First-principles data

* bare WC(0001), ending in W, etch step CHF3(g) → CHF2 (on 3 W) + F (on 3 W) (CHF3 breaking its C-F bond), 0.88 nm² cell: r²SCAN+rVV10 (remark: not checked against measurements) initial-state adsorption energy E_ads (negative values indicate binding) -0.27 eV, energy change from the separated reactants to the product -2.03 eV
* amorphous oxide with a metal composition of In:Ga:Zn = 1:1:4, O atom (neighbours Ga at 1.82 Å (which has 4 O), Zn at 1.90 Å (3 O), Zn at 1.95 Å (4 O); 3.13 Å from the defect) at an O vacancy (charge 0; the missing O was bonded to 3 Zn; nearest metals Zn at 1.6 Å, Zn at 1.7 Å, Zn at 2.1 Å, Zn at 3.0 Å and Zn at 3.0 Å): r²SCAN (remark: such values missed their lab check; a learned potential made the glass; the sign means little, as η is near 1) ¹⁷O quadrupole coupling C_Q (eQV_zz/h) -4.48 MHz, asymmetry parameter η of the electric field gradient tensor 0.94
* gas-phase dissociative ionization e⁻ + ScCl3(SMe2) → ScCl2(SMe2)⁺ + Cl + 2 e⁻: CCSD(T)//ωB97X-D3(BJ) (remark: not checked against measurements) 0 K thermochemical threshold energy 11.43 eV
* zinc-doped wurtzite BeO (25% of cation sites), 0 GPa, Be₃₆Zn₁₂O₄₈ quasirandom supercell, single configuration: GGA-PBEsol (remark: not checked against measurements) longitudinal wave velocity along the c axis at constant electric displacement 9.50 km/s
* cubic elemental silicon (Fd3̄m), interstitial sodium atom at a 90° Shockley partial dislocation, Burgers vector 1/6⟨112⟩, line along ⟨110⟩, glide plane (111), core structure: glide set, with the single-period reconstruction, one defect per 15.4 Å of line: dielectric-dependent r²SCAN hybrid on r²SCAN geometries (remark: the same calculation in r2SCAN missed its lab check; the clean core has a lower form, which was corrected for) Eb to the dislocation (q = +1, Eb > 0 attractive) 1.34 eV
* N-substituted ZnSe (F-43m, Se-site dopant fraction 6.25%, dopant concentration 1.4×10²¹ cm⁻³), periodically doped with neutral impurities, r2SCAN cell parameters from before doping, excluding SOC: r²SCAN (remark: the same calculation in HSE06 missed its lab check) calculated Eg(charged) − Eg(neutral) for the undoped host with as many holes in jellium 0.037 eV, increase in the absorption threshold energy on adding the same number of holes to the undoped host in jellium 0.463 eV, hole optical effective mass (undoped host, same hole concentration, jellium background) 0.724 m_0, unscreened plasma frequency ħω_p (undoped host, same hole density, compensating jellium) 1.62 eV
* monoclinic ZrO2 (P21/c), interstitial N, net spin 1 μB at charge +4 and 0 μB at charge +3, in a metastable form at charge +4: HISS (remark: one charge is never the lowest (negative U); the host also self-traps holes; such barriers missed their lab check, and real ones can be far lower) classical activation energy for hole capture at charge +3, from the CC diagram 0.15 eV
* W monomer on Ta(110) with a quarter of the first-layer atoms replaced by Pd: RPBE (remark: not checked against measurements; the added element's arrangement is assumed) lowest hopping diffusion barrier 1.187 eV, energy barrier for the exchange mechanism with a surface atom 0.911 eV
* SiO2 on the polar faces of 4H-SiC, C atom (bonded to 1 N at 1.47 Å and 3 Si at 1.87 to 1.90 Å; bonded to the added N; 0.7 Å into the 4H-SiC from the interface at the C face (000-1) of 4H-SiC) at a C dangling bond (backed by three Si) with added NH2 (charge 0; 0.6 Å into the amorphous SiO2 from the interface at the C face (000-1) of 4H-SiC) in a stack: HSE (remark: one small model of the interface) IAO atomic charge of carbon in the electronic ground state -0.66 e
* zircon-type hafnium orthosilicate, (Al_Si–V_O) defect complex, charge 0, spin 1/2, about Cs symmetry, nucleus: Hf with 8 O at 2.11 to 2.28 Å, 3.63 Å from the atom with the most spin: HSE N↑ − N↓ in the atom's Voronoi cell 0.007 electrons, integrated s spin density inside the atomic PAW sphere 0.001 electrons, local p-channel spin population (PAW-sphere projection) 0.001 electrons, d-orbital spin population in the atom's PAW sphere 0.006 electrons
* alpha-aluminium oxide, (Ca_Al–Cl_O) defect complex, +2 charge state, S = 1, near-C1 symmetry: PBEsol on HSE06 geometries combined contribution of all aluminum atoms to the net spin magnetisation -0.01 electrons, combined contribution of all calcium atoms to the net spin magnetisation 0.03 electrons, combined contribution of all chlorine atoms to the net spin magnetisation 0.02 electrons, combined contribution of all oxygen atoms to the net spin magnetisation 1.95 electrons
* inward diffusion of O at the Ru(10-11) surface, 1.5 O atoms/nm², from its most stable site on the surface to that up to 2.15 Å deep: RPBE on rescaled rev-vdW-DF2 geometries (remark: the same calculation in rev-vdW-DF2 missed its lab check) overall activation energy (no ZPE) 3.28 eV
* dissociation of adsorbed TaI₅ into adsorbed TaI₄ and adsorbed I on the Al-terminated (110) surface of Al₃Ta precovered with 5.7 I per nm², periodic surface cell of 1.4 square nanometres: r²SCAN+rVV10//rev-vdW-DF2 (remark: the same calculation in rev-vdW-DF2 missed its lab check on clean surfaces' barriers; the layer rearranges into a higher form than its reference, and a lower one may exist; no saddle was found on the path) ΔE_max of the proposed path vs. adsorbed reactant 0.61 eV
* SiO2 (P41212), α-cristobalite structure, in shear on (001) along [010], other stresses relaxed: r²SCAN (remark: on a coarse k-mesh that may miss the band edges) bandgap at the r2SCAN peak stress 6.26 eV
* amorphous InGaO_x (In/Ga = 1/5), O atom (bonded to 3 Ga; 3.54 Å from the defect) at an O vacancy (charge +2; the missing O was bonded to 3 Ga; nearest metals Ga at 1.8 Å, Ga at 1.9 Å, Ga at 3.3 Å, Ga at 3.5 Å and Ga at 3.6 Å): r²SCAN (remark: such values missed their lab check; a learned potential made the glass; includes a lasting rearrangement of the glass) ¹⁷O quadrupole coupling C_Q (eQV_zz/h) 5.01 MHz, asymmetry parameter η of the electric field gradient tensor 0.17
* perovskite BaTiO3 with 1 Sr for Ba and 1 Zr for Ti in 8 formula units, one quasi-random cell, stress-free: r²SCAN+rVV10 (remark: not checked against measurements) total energy relative to the perovskite end members (0.875 BaTiO₃ + 0.125 SrZrO₃) -7.7 meV per formula unit
* polar orthorhombic (Pca21) Hf0.5Zr0.5O2 with Al on 3.12% of the cation sites and P on 3.12% of the cation sites, stress-free, one quasi-random Hf15Zr15AlPO64 cell: r²SCAN (remark: not checked against measurements; uncertain, as one strain is very soft) polycrystalline bulk modulus in the Hill approximation 180 GPa, GH 86 GPa
* interstitial Ag in amorphous InGaZnO₄, ensemble mean over amorphous models, lowest-energy site in each: PBEsol on r²SCAN geometries (remark: not checked against measurements; a learned potential made the glass) trap level Et − Ev (+2/+1) 0.24 eV
* amorphous InZnO_x (In/Zn = 1/2), Zn atom (with a share of the trapped electrons; neighbours O at 1.87, 1.89 and 1.89 Å; nearest metal Zn at 2.91 Å; 2.4 Å from the defect) at an O vacancy (charge 0; the missing O was bonded to 2 In and 2 Zn; nearest metals In at 1.5 Å, Zn at 1.9 Å, Zn at 2.4 Å, In at 2.5 Å and Zn at 2.9 Å): r²SCAN (remark: a learned potential made the glass; includes a lasting rearrangement of the glass) additional s electron count in the atom's sphere compared with its defect-free value 0.06
* monoclinic indium gallium zinc oxide (P2/m), Rh_Ga center, Ga and Zn ordered in rows, charge -1, spin 1/2, about Cs symmetry, nucleus: Ga with 5 O at 1.87 to 2.15 Å, 5.51 Å from the atom with the most spin: DD-PBE0 on HSE06 geometries ⁶⁹Ga quadrupole coupling constant 7.75 MHz, N↑ − N↓ in the atom's Voronoi cell 0.001 electrons
* 3C-carborundum, Cu_C center, q = +2, 1 unpaired spin, defect density 1e20 cm⁻³, without phonon-carrier scattering: r²SCAN + T-matrix and Boltzmann transport (remark: this method missed its lab check on dopants that give free carriers; leaves out scattering by the defect's spin or reorientation; rough, as its electronic state depends on the k-points) avg. phonon-defect scattering rate (ΔM only, f = 2 THz) 0.25 ns⁻¹, avg. phonon-defect scattering rate (ΔM only, f = 3 THz) 1.6 ns⁻¹, avg. phonon-defect scattering rate (ΔM only, f = 4 THz) 7.1 ns⁻¹, avg. phonon-defect scattering rate (ΔM only, f = 6 THz) 110 ns⁻¹, avg. phonon-defect scattering rate (ΔM only, f = 8 THz) 130 ns⁻¹, avg. phonon-defect scattering rate (ΔM only, f = 12 THz) 53 ns⁻¹
* trigonal tantalum heminitride (P3̄m1), isolated [101̄0] nanowire with a diameter of 0.44 nm, made, Ta₄N₂ per period, 6 atoms in total: PBEsol on rescaled r²SCAN geometries (remark: this method missed its lab check on elements' work functions) WF 3.79 eV
* amorphous InGaO_x (In/Ga = 1/1), O atom (bonded to 1 In and 2 Ga; 3.07 Å from the defect) at an O vacancy (charge +2; the missing O was bonded to 2 In and 1 Ga; nearest metals In at 1.9 Å, In at 2.3 Å, Ga at 2.6 Å, Ga at 3.1 Å and In at 3.2 Å): LAK on r²SCAN geometries (remark: such values missed their lab check; a learned potential made the glass) ¹⁷O quadrupole coupling C_Q (eQV_zz/h) 5.56 MHz
* post-reactive complex in the gas-phase reaction of WOF₄ with HBr to give WOBrF₃ and HF, singlet state: ωB97X-D3(BJ) W–F distance (bond broken in the reaction) 2.50 Å, Mayer bond order for the tungsten–fluorine bond that undergoes cleavage in the reaction 0.18, H–Br distance (bond broken in the reaction) 2.61 Å, Mayer bond order for the hydrogen–bromine bond that undergoes cleavage in the reaction 0.03, distance between the W and Br atoms that become bonded in the reaction 2.47 Å, W–Br Mayer BO (bond made in the reaction) 0.98